Calculated properties

- CuYS$_2$ in #115: DFT-r2SCAN (remark: doubtful) hole mass (harmonic mean over directions) 1.490 m_e
- C$_4$H$_4$AlI$_3$N$_2$ in #2, lattice fixed to that of C$_4$H$_4$GaI$_3$N$_2$: optPBE-vdW (remark: doubtful) hole mass (harmonic mean over directions) 2.345 m_e
- Ba$_2$SiO$_4$ in #11, -3.6% (100) biaxial strain: r2SCAN-L (remark: doubtful) hole mass (harmonic mean over directions) 8.085 m_e
- Hg2Zn5S5Se2 in R3m, +0.8% biaxial strain in the (0001) plane: DFT-r2SCAN hole mass (harmonic mean over directions) 0.400 m_e, energy relative to the unstrained cell 0.999 meV/atom, mean in-plane stress, positive in tension 0.984 GPa
- La$_4$SnPbO$_{10}$ in #10, under uniaxial strain of +4.5% in the [010] direction, other dimensions fixed: DFT-r2SCAN hole mass (harmonic mean over directions) 1.945 m_e, energy relative to the unstrained cell 24.85 meV/atom, uniaxial stress, positive in tension 12.14 GPa
- Mo$_2$VReTe$_8$ in #44, +2% biaxial strain parallel to (010), zero out-of-plane strain: rev-vdW-DF2 (remark: doubtful: the gap is so narrow that the bands may be inverted) hole mass (harmonic mean over directions) 1.516 m_e
- C$_{28}$H$_{10}$F$_8$Se$_4$ in #14, lattice fixed to that of C$_{28}$H$_{10}$F$_8$S$_4$: r2SCAN+D3(BJ) (remark: doubtful) hole mass (harmonic mean over directions) 1.633 m_e
- BaSrHfS4 in Cmmm, +1% biaxial strain in the (001) plane: DFT-r2SCAN (remark: doubtful) hole mass (harmonic mean over directions) 0.903 m_e
- CH$_7$N$_7$O$_4$ in #7, at 2 GPa: DFT (LDA) (remark: doubtful) hole mass (harmonic mean over directions) 4.167 m_e
- Li$_2$InNiF$_8$ in #65, at 9 GPa: DFT-PBEsol (remark: doubtful) hole mass (harmonic mean over directions) 4.305 m_e
- Y3LuC3 in Cc: DFT-PBEsol hole mass (harmonic mean over directions) 0.148 m_e
- chlorothiazide (C$_7$H$_6$ClN$_3$O$_4$S$_2$) in #1, +1.5% biaxial strain parallel to (001), zero out-of-plane strain: r2SCAN+D3(BJ) (remark: doubtful) hole mass (harmonic mean over directions) 6.301 m_e